Computed values

Task: estimate the r2SCAN+rVV10 result for a gain peak (mostly the N-H stretch of hydrogen-bonded NH bonded to three Al) in the infrared difference spectrum (after less before, reacting groups only, field normal to the surface, 20 cm-1 line width) of the step N-H* + MoO2Cl2 → N-MoO2Cl* + HCl on (NH$_{2}$ + H)/AlN(10-10) at full coverage (one NH$_{2}$ atop each surface Al, one H atop each surface N) (0.9 nm² cell) (remark: the product may have lower forms).
Answer: harmonic frequency 3202 cm⁻¹

Q: What does transition-state theory on rev-vdW-DF2//r2SCAN+rVV10 give for the reaction [C8H17S]* + MoCl5 → Cl* + [C8H17S]MoCl4 at a full inhibitor layer of 1-octanethiol (bound by OctSH + OH* → C8H17S* + H2O; 4.5 per nm²) on amorphous Al$_{2}$O$_{3}$ with 7.2 OH/nm² (1.11 nm² cell, gas at 10 Pa) (remark: not checked against measurements; from a constrained structure, not a true saddle; one patch of a glass that a learned potential made; the slab has a lower form; the top may be a constrained point on the way into the layer; with estimated vibrations)?
A: The Arrhenius activation energy of the reaction from the adsorbed state at 400 °C is 0.83 eV, the log10 of the surface reaction rate constant relative to the adsorbed state, k in s⁻¹, T = 400 °C is 5.9, the log k$_{b}$ (base 10, backward reaction, s⁻¹) at 400 °C is 5.2 and the log10 of the reactive sticking probability at 400 °C is -8.3.

Q: What does HSE06 ΔSCF on r2SCAN+rVV10 geometries give for an N atom (in C8H20HfN2; bonded to 2 C and Hf) of the adsorbed product of the step O-H* + O-Hf(NEt2)3* → (O)2Hf(NEt2)2* + HNEt2 (earlier: Hf(NEt2)4 binds at O-H and loses NEt2 as HNEt2) on hydroxylated monoclinic HfO$_{2}$(-111) surface (2.3 terminal OH/nm², 2.3 bridging OH/nm²) (coverage 0.76 per nm²) (remark: not checked against measurements; the product may have lower forms)?
A: The core-level N 1s binding-energy shift (relative to N bonded to 2 C and Hf in gaseous Hf(NEt2)4) is -0.12 eV.

Task: estimate the r2SCAN result for V_O defect in amorphous InGaZnO$_{4}$ generated with a cooling rate of 270 K/ps (mean over O sites bonded to 2 In + 2 Zn) (remark: a learned potential made the glass; not checked against measurements).
Answer: ΔE relative to the O-site average, q = +2 -0.18 eV

Task: estimate the optB88-vdW//rev-vdW-DF2 result for the reaction Al(CH2CHCH2)(CH3)2* → Al(CH2CHCH2)(CH3)* + CH3* on Al/Ni-terminated NiAl(110) (remark: the same calculation in rev-vdW-DF2 missed its lab check).
Answer: forward barrier E$_{a}$,fwd, referenced to the adsorbed reactant 0.50 eV and E$_{TS}$ relative to the gas-phase reactant -0.80 eV

Q: What does PBE0-D3(BJ)//ωB97X-D3(BJ) give for the gas-phase dissociative electron attachment e⁻ + TiCpF3 → TiF3 + Cp⁻ (remark: not checked against measurements)?
A: The 0 K thermochemical threshold energy is 1.32 eV.

Q: What does HSE06 on r2SCAN geometries give for an O atom (bonded to 4 In at 2.09 to 2.46 Å) in amorphous In-Ga-Zn-O (In:Ga:Zn = 4:1:1) (defect-free, quenched sample 3) (remark: such values missed their lab check; a learned potential made the glass)?
A: The ¹⁷O quadrupolar coupling constant C_Q is 3.87 MHz.

Task: estimate the CCSD(T)//ωB97X-D3(BJ) result for the gas-phase DEA channel W(N$_{2}$) + e⁻ → W⁻ + N$_{2}$ (remark: not checked against measurements; includes a large, rough spin-orbit shift; a ground state's spin is unsure).
Answer: 0 K thermochemical threshold energy -0.55 eV

Q: What does rev-vdW-DF2//r2SCAN+rVV10 give for the reaction Ru(EtCp)2 → C14H17Ru* + H* (by C-H scission, and then H2O leaves to the gas; Ru(EtCp)2 = bis(ethylcyclopentadienyl)ruthenium) at a full inhibitor layer of acetylacetone (enol) (bound by Hacac + OH* → C5H7O2* + H2O; 2.8 per nm²), less one molecule per cell, on native oxide of Co metal (wurtzite CoO(0001) model, 5.7 bridging OH groups per nm²) (1.40 nm² cell) (remark: not checked against measurements; an unconfirmed saddle; this method nearly closes the oxide's gap)?
A: The transition-state energy referenced to the reactants at infinite separation is 0.54 eV, the activation energy from the adsorbed state is 1.24 eV and the E$_{TS}$(inhibited) − E$_{TS}$(uninhibited), each at its best site is 0.33 eV.

Task: estimate the HSE06 result for H at an interstitial site next to a Si vacancy in α-quartz silica in P3$_{2}$21, trigonal (charge 0, spin 1/2, about C1 symmetry, nucleus: O with 1 O at 1.33 Å, part of the defect and with the most spin).
Answer: l = 1 component of the spin population in the atom's PAW sphere 0.599 electrons

Q: What does r2SCAN+rVV10 give for vacancy-compensated antipolar Pbca-ZrO$_{2}$ (12.5 cation% Al, 6.25 cation% Ge, 3.12% of O sites vacant) (stress-free, one quasi-random Zr26Al4Ge2O62 cell) (remark: not checked against measurements; the polar phase is strongly distorted)?
A: The energy referenced to the polar Pca21 structure is -11.9 meV per formula unit.

Task: estimate the optB88-vdW//r2SCAN+rVV10 result for the reaction SiMe2(tBu)(NMe2) → C8H20NSi* + H* (by C-H scission, on the surface's metal atoms; SiMe2(tBu)(NMe2) = (tert-butyl)(dimethylamino)dimethylsilane) on clean (100)-oriented TiN surface (1.16 nm² cell) (remark: not checked against measurements).
Answer: reaction energy from the separated reactants to the adsorbed products -0.28 eV

Task: estimate the PBEsol on rescaled r2SCAN geometries result for a freestanding [111]-oriented nanowire, 1.65 nm in diameter, of cubic tungsten in Im-3m, cubic (37 atoms per repeat).
Answer: electronic density of states at the Fermi energy, N(E$_{F}$) 0.646 states/(eV atom)

Q: What does rev-vdW-DF2//r2SCAN+rVV10 give for the reaction Ru(tmm)(CO)3 → C7H5O3Ru* + H* (by C-H scission; Ru(tmm)(CO)3 = tricarbonyl(trimethylenemethane)ruthenium) at a full inhibitor layer of benzaldehyde (bound by benzaldehyde → C7H5O* + ½ H2; 2.5 per nm²), less one molecule per cell, on clean Ru(0001) (1.57 nm² cell) (remark: not checked against measurements)?
A: The transition-state energy referenced to the reactants at infinite separation is -0.04 eV, the activation energy from the adsorbed state is 0.61 eV, the E$_{TS}$(inhibited) − E$_{TS}$(uninhibited), each at its best site is 3.00 eV and the reaction energy from the separated reactants to the adsorbed products is -0.42 eV.

Q: What does PBEsol on r2SCAN geometries give for P on Cu's site at the top of the slip by 1/2[1-10] on (110) in Cu in Fm-3m (remark: not checked against measurements)?
A: The E$_{seg}$ at the site nearest the fault plane, negative for binding is -0.635 eV.

Q: What does LAK on r2SCAN+rVV10 geometries give for 2H-MoS2 (P63/mmc) with Br on 6.25% of the S sites (2.3×10²¹ cm⁻³) (bulk layered crystal, periodic array of neutral dopants, at the undoped r2SCAN+rVV10 lattice, no spin-orbit coupling) (remark: not checked against measurements; its carriers are neither clearly free nor bound)?
A: The magnetic moment per impurity atom is 0.90 μ_B, the local magnetization on Br is 0.05 μ_B and the magnetization on the sites adjacent to Br is 0.96 μ_B.